Computed values

scalar-relativistic ωB97M-V predicts that an isolated pair of neutral P and Hf atoms (lowest electronic state found, head-on collision, by centre-of-mass energy) (remark: not checked against measurements) has a distance of closest approach at 1000 eV of 0.567 Å and a distance of closest approach at 3000 eV of 0.3984 Å.
r2SCAN gives C segregated at the Σ3 (111)[1-10] symmetric tilt grain boundary in fcc Ir (most stable site, one solute atom per 0.77 nm²) a closest C-Ir separation at the solute atom of 2.03 Å, a Bader charge of solute C of -0.67 e and a carbon solute atomic volume from Voronoi analysis of 8.4 Å3.
PBEsol gives Ni_i in HfO2 [Pca21, orthorhombic] (in the lowest form on its migration path) (remark: not checked against measurements) an Ω_rel at q = 0 of 7.6 Å3.
ωB97M-V//ωB97X-D3(BJ) predicts that the fragmentation of gaseous AuS⁺ to Au⁺ and neutral S (remark: not checked against measurements; includes a large, rough spin-orbit shift) has a ΔE_diss(0 K) of 2.68 eV.
transition-state theory on optB88-vdW//r2SCAN+rVV10 predicts that the reaction Ru(C6H6)(chd·H)* + H2 → Ru(chd·H)(H2)* + C6H6 (with further changes of bonds) on methylated amorphous SiO2 (a model of SiOCH), with 2.8 Si-CH3 and 1.4 OH per nm², carrying the product of O-H* + Ru(C6H6)(chd) → O-Ru(C6H6)(chd·H)* (1.45 nm² cell, gas at 10 Pa) (remark: not checked against measurements; one patch of a glass that a learned potential made; other bonds change too; the slab may have a lower form) has an E_A (Arrhenius) for volatile product desorption at 250 °C of 0.52 eV and a lg(k_des/s⁻¹) for gaseous product desorption, T = 250 °C of 10.8.
r2SCAN+rVV10 gives the reaction Si-O + H2 → Si-H + H-O of one molecule with one Si-O bond in amorphous HfSiO4 (at one 1.62 Å bond picked as typical, with the attacked Si bonded to 4 O, and the leaving O to 2 Si at an angle of 133° to the bond, in the product) (remark: a learned potential made the glass; other bonds change too) a separation between the Si under attack and the departing O of 2.82 Å, an interatomic distance from the attacked Si center to the attacking H of the reacting molecule of 1.46 Å, an interatomic distance between the reacting molecule's attacking H and the migrating H of 3.22 Å and a r(leaving O···transferred H) of 0.97 Å.
PBE0-D3(BJ)//ωB97X-D3(BJ) predicts that the gas-phase dissociative ionization e⁻ + GaMe(NCO) → GaMe⁺ + NCO + 2 e⁻ (remark: not checked against measurements) has a thermodynamic threshold energy at 0 K of 10.68 eV.
HSE06 on r2SCAN geometries predicts that an O atom (bonded to 3 In and 1 Zn; 3.84 Å from the defect) at interstitial H (charge -1; as H on metal; nearest metals In at 1.9 Å, In at 1.9 Å, In at 3.0 Å, In at 3.1 Å and In at 3.4 Å) in amorphous In-Zn oxide (In:Zn = 2:1) (remark: such values missed their lab check; a learned potential made the glass; the structure isn't a minimum in HSE06; usually not the lowest form at this charge) has a ¹⁷O quadrupole coupling constant (C_Q) of -2.78 MHz.
r2SCAN+rVV10//rev-vdW-DF2 gives Mo(NH3)Cl2 adsorbed on the Mo/N-terminated (001) surface of β-Mo2N (remark: the same calculation in rev-vdW-DF2 missed its lab check) a formation energy referenced to solid Mo and gas-phase HCl, NH3 and H2 of -4.30 eV.
CCSD(T)//ωB97X-D3(BJ) predicts that the gas-phase DEA reaction As(O)H + e⁻ → AsH⁻ + O (remark: not checked against measurements) has a thermodynamic threshold energy at 0 K of 3.63 eV.
PBE0-D3(BJ) on r2SCAN+rVV10 geometries predicts that one Xe atom in hydrogenated amorphous silicon carbide (SiC:H) with 42% H (modelled as Si40C44H60) (remark: not checked against measurements; the glass is a bond-switching model; in some cells the top is approximate, as no saddle converged) has a median percolation barrier for permeation through 5 glass cells, each measured from the free gas of 3.33 eV and an activation energy for diffusion, from the most stable site to the top of the easiest path through the glass (median of 5 cells) of 3.09 eV.
PBE0-D3(BJ)/SMD//B3LYP-D4 gives Si–C bond cleavage in the SiC or SiCO cluster model SiF3-CH(SiH3)2 by HF in aqueous solution (3 further explicit waters, etchant at 1 mol/L, associative path) (remark: this method missed its lab check) a ΔG‡(25 °C, largest rise from reactants or any earlier minimum) of 148.3 kJ mol⁻¹ and a decadic logarithm of the Eyring–Polanyi rate per bond in s⁻¹ at 25 °C with etchant at 1 mol dm⁻³ of -13.2.
RPBE//r2SCAN+rVV10 predicts that the ligand transfer F* + TiCl4 → Cl* + TiFCl3, which hands Cl to a top Sn atom (originally bonded to 6 F) on (001) surface of SnF4 (1.65 nm² cell) (remark: r2SCAN+rVV10 missed its lab check on barriers) has a forward activation barrier starting from the adsorbed reactant of 0.41 eV, a transition-state energy relative to the separated reactants of 1.01 eV, an E_TS − E_products(ads) of 0.99 eV and an overall energy barrier, desorption included (largest energy rise from any state to any later state) of 1.01 eV.
PBE0-D3(BJ) predicts that the gas-phase reaction WCl5(thf) → WCl5 + THF (thf: tetrahydrofuran) (remark: this method missed its lab check; spin-orbit coupling is treated only roughly) has a bond dissociation enthalpy (BDE) at 298 K of 92.9 kJ mol⁻¹ and an entropy change of the reaction at 298 K and 1 bar of 178 J/(mol K).
optB88-vdW//r2SCAN+rVV10 predicts that the reaction HfI4 → HfI3* + I* at a full inhibitor layer of 3-hexyne (bound by hexyne → C6H9* + ½ H2; 3.4 per nm²), less one molecule per cell, on bare tungsten(110) (1.48 nm² cell) (remark: not checked against measurements; an unconfirmed saddle) has a transition-state energy relative to the separated reactants of -1.75 eV and a shift of the transition-state energy by the inhibitor, inhibited less uninhibited surface, each at its best site of 2.72 eV.
r2SCAN+rVV10 predicts that pyridine adsorbed on Si(110), with one H on each top Si atom (coverage 0.80 per nm², intact) has an E_def,surf of 0.01 eV, a molecular deformation energy on adsorption of 0.00 eV, an interaction energy of the deformed adsorbate and surface of -0.37 eV and an E_ads,nl (nonlocal dispersion part of the adsorption energy) of -0.24 eV.
optB88-vdW//rev-vdW-DF2 gives MoH [P63/mmc] (remark: not checked against measurements) an enthalpy of formation of 0.03 eV/atom.
r2SCAN+rVV10//rev-vdW-DF2 predicts that the reaction cyclo[CH2CH2CH2CH2CH2CH2]* → cyclo[CH2CH2CH2CH2CH2CH]* + H* on Si-terminated hexagonal MoSi2(10-11) (remark: the same calculation in rev-vdW-DF2 missed its lab check) has an activation energy (E_a) relative to the adsorbed reactant state of 1.54 eV and a transition-state energy relative to the gas-phase reactant of 1.06 eV.
HISS predicts that O-site vacancy in amorphous quaternary In–Ga–Zn–O, In:Ga:Zn = 2:1:2 (mean over samples) (remark: a learned potential made the glass; not checked against measurements) has a thermodynamic (+2/0) level measured downwards from the conduction band minimum, with the site optimized separately for each charge state of -0.01 eV.
B2GP-PLYP-D3(BJ)//ωB97X-D3(BJ) gives gaseous W(C6H6)⁻ (doublet, anion of: (benzene)tungsten) (remark: a ground state's spin is unsure) a change in electronic energy from doublet to quartet of 0.35 eV.
PBEsol gives Ni_Co in CaF2-type CoSi2 (remark: not checked against measurements) a one third of the trace of the isotropic elastic dipole tensor, Tr(P)/3 (positive if the defect expands the lattice) of 0.9 eV.
r2SCAN + Boltzmann transport with a constant mean free path gives BaPd2Sb2 [P4/nmm, tetragonal] (r2SCAN structure) (remark: this method missed its lab check; the bands' parts of the mean Hall coefficient nearly cancel, so unequal scattering could change even its sign; so anisotropic that a polycrystal's value can lie far from the mean) an ordinary Hall coefficient R_0 at 295 K in a weak field parallel to a (negative for electron-like carriers) of 2.22 ×10⁻¹⁰ m³/C, a low-field ordinary Hall coefficient R_H at 295 K for B ∥ c of -1.66 ×10⁻¹⁰ m³/C and a direction-averaged ordinary low-field Hall coefficient R_H at 295 K (negative for electrons) of 0.928 ×10⁻¹⁰ m³/C.
rev-vdW-DF2 with spin-orbit coupling gives 4L-MoSe2 with an AbA–BcB–CaC–AbA stacking sequence (sites lettered from the bottom, anions in capitals) (remark: not checked against measurements) a share of the CBM partial charge density in layer 1 from the bottom of 30 %, a share of the CBM partial charge density in layer 2 from the bottom of 42 %, a share of the CBM partial charge density in layer 3 from the bottom of 23 % and a share of the CBM partial charge density in layer 4 from the bottom of 6 %.
PBE0-D3(BJ)//ωB97X-D3(BJ) gives the gas-phase protolysis MoCp(CO)2(NO) + HCl → MoCl(CO)2(NO) + CpH (remark: the same calculation in ωB97M-V missed its lab check on transition metals' reaction enthalpies) a heat of reaction ΔH at 298 K of 97.9 kJ mol⁻¹.